DFT results

amorphous In-Ga-Zn oxide (In:Ga:Zn = 1:4:1), Ga atom (bonded to 5 O; 2.45 Å from the defect) at interstitial H (charge -1; as a hydroxyl; nearest metals Ga at 2.3 Å, Ga at 2.5 Å, Ga at 2.5 Å, Ga at 2.9 Å and In at 3.3 Å) by HSE06 on r²SCAN geometries (remark: such values missed their lab check; a learned potential made the glass; metals trap two of the electrons, and in HSE06 such forms are almost never as stable as charge +1; includes a lasting rearrangement of the glass; the sign means little, as η is near 1) -> ⁷¹Ga QCC (C_Q) -24.1 MHz
a-In-Ga-O (cation ratio In:Ga = 1:2), Ga atom (with a share of the trapped electrons; neighbours O at 1.85, 1.86 and 2.00 Å; nearest metal In at 2.79 Å; 1.47 Å from the defect) at an O vacancy (charge 0; the missing O was bonded to 2 In and 1 Ga; nearest metals Ga at 1.5 Å, In at 1.8 Å, In at 2.3 Å, Ga at 3.4 Å and Ga at 3.4 Å) by r²SCAN (remark: such values missed their lab check; a learned potential made the glass) -> ⁷¹Ga QCC (C_Q) 19.5 MHz, electric-field-gradient (EFG) asymmetry η 0.52
a-Ga-Zn-O (cation ratio Ga:Zn = 5:1), Ga atom (neighbours O at 1.83, 1.83, 1.87 and 1.90 Å; nearest metal Ga at 2.89 Å; 3.46 Å from the defect) at interstitial H (charge +1; as a hydroxyl; nearest metals Ga at 2.3 Å, Ga at 2.4 Å, Ga at 2.6 Å, Zn at 2.6 Å and Ga at 3.1 Å) by r²SCAN (remark: such values missed their lab check; a learned potential made the glass) -> ⁷¹Ga QCC (C_Q) 24.0 MHz, electric-field-gradient (EFG) asymmetry η 0.52
a-In-Ga-O (cation ratio In:Ga = 1:5), Ga atom (bonded to 4 O at 1.81 to 1.88 Å), pristine, quenched model 7 by r²SCAN (remark: such values missed their lab check; a learned potential made the glass; the sign means little, as η is near 1) -> ⁷¹Ga QCC (C_Q) -16.9 MHz, electric-field-gradient (EFG) asymmetry η 0.98